DFT results

RPBE//rev-vdW-DF2 gives the reaction SiCl4* → SiCl3* + Cl* on Si-terminated tetragonal MoSi2(112) precovered with 8.1 CO per nm² (1.24 nm² cell) (remark: the layer has a lower arrangement that the search missed; the surface itself rearranges; counts from the reactant's rearranged layer; the top may be too high, as its layer is in a higher form than the reactant's; may include a further rebuilding of the surface) a transition-state level on the energy profile, with the gas-phase reactant as zero of 1.81 eV and a transition-state energy relative to that on the clean surface, both referenced to the gas phase of 0.45 eV. BEEF-vdW on rev-vdW-DF2 geometries predicts that an ordered monolayer of the amine C4H11N (R-NH2 → RNH2*, R = butyl) on bare (1-102) surface of α-Al2O3 (remark: not checked against measurements; a small difference, which magnifies errors) has a ΔE per added molecule (2.74 → 4.11 molecules/nm², ΔE < 0 favorable) of -1.5 eV. harmonic transition-state theory on rev-vdW-DF2 predicts that Ni(CO)4* ⟶ Ni(CO)3* + CO* on Al/Ni-terminated NiAl(110) with a CH3 areal density of 5.3 per nm² (0.94 nm² surface supercell) (remark: this method missed its lab check on clean surfaces' barriers; any barrier to entering the layer is left out; may be too fast, as any rise to the separated fragments isn't counted) has a log10 of the probability of reaction per impinging gas molecule at 300 °C, provided the layer does not block it of 0.0. HSE06 ΔSCF on r2SCAN geometries predicts that a Ga atom (neighbours O at 1.82, 1.84, 1.85 and 1.87 Å; nearest metal In at 3.11 Å; 2.11 Å from the defect) at an O vacancy (charge +2; the missing O was bonded to 4 Ga; nearest metals Ga at 2.1 Å, Ga at 2.3 Å, Ga at 2.4 Å, Ga at 2.7 Å and Ga at 3.1 Å) in amorphous In-Ga oxide (In:Ga = 1:5) (remark: not checked against measurements; a learned potential made the glass; includes a lasting rearrangement of the glass; without the cell's charged background, about 0.2 eV higher per unit of positive charge) has a Ga 2p XPS binding energy shift vs. the mean over Ga atoms in the defect-free film of 0.61 eV. r2SCAN on HSE06 geometries gives a defect pair of a substitutional F impurity at the O site and a substitutional Ti impurity at the Zr site (FO–TiZr) in monoclinic ZrO2 (charge -1, spin 1, on the O site with 3 Zr at a mean 2.09 Å, about C1 symmetry, nucleus: Ti with 6 O at 2.14 to 2.29 Å and 1 F at 2.20 Å, part of the defect and with the most spin) (remark: not checked against measurements) a ⁴⁷Ti quadrupolar coupling constant of 18.3 MHz. r2SCAN with HSE06 band edges predicts that a substitutional Re impurity at the Zr site (ReZr) in Hf1 O4 Zr1 (Cmmm) (μ_i = μ_i(pure element) for every species) (remark: not checked against measurements) has a ΔH_f (E_F = E_VBM + E_g/2) of 6.98 eV and a most stable charge state with the Fermi level at midgap of 0.00 e. DD-PBE0 on HSE06 geometries gives a defect pair of a substitutional B impurity at the Al site and a vacancy on the Al sublattice (BAl–VAl) in Al1 N1 (charge -1, spin 1, about C1 symmetry, nucleus: Al with 4 N at 1.87 to 1.93 Å, 4.55 Å from the atom with the most spin) an e²qQ/h of ²⁷Al of 6.07 MHz and a net spin within the atom's Voronoi cell of -0.003 electrons. DFT-r2SCAN gives a defect pair of a substitutional Mg impurity at the Hf site and a substitutional W impurity at the Hf site (MgHf–WHf) in monoclinic HfO2 (P21/c) (ground-state structure at each charge state q) (remark: not checked against measurements) a (-/2-) thermodynamic transition level above the valence band edge of 3.31 eV, a d(E_T − E_V)/dp, -1/-2 level of 22 meV/GPa and a pressure coefficient of the (-1/-2) transition level relative to the conduction band, as depth below the CBM of -17 meV/GPa.